Calculated properties

- hydroxylated m-HfO₂(-111) (terminal OH: 2.3 nm⁻², bridging OH: 2.3 nm⁻²) with 3.1 nm⁻² F replacing OH, recoil ejection of HfF from the surface, kick along the outward normal to the group HfF as a whole with ligands that it shared with its neighbours, which has 6 Hf-O and 1 F-Hf bonds to the surface and whose Hf lies 2.01 Å below the highest atom, 1.31 nm² cell at 0 K, one trajectory after a recoil of 20.18 eV, the departing fragment being the kicked atoms with any ligands that hung on them, less any that have broken away: r2SCAN molecular dynamics (remark: may be off, as the trajectory didn't conserve energy well) local magnetic moment of the ejected fragment (atomic spheres) at 135.95 fs 0.00 Bohr magnetons, local magnetic moment of the ejected fragment (atomic spheres) at 177.26 fs 0.00 Bohr magnetons, local magnetic moment of the ejected fragment (atomic spheres) at 242.12 fs 0.00 Bohr magnetons, local magnetic moment of the ejected fragment (atomic spheres) at 305.22 fs 0.00 Bohr magnetons, local magnetic moment of the ejected fragment (atomic spheres) at 385.5 fs 0.00 Bohr magnetons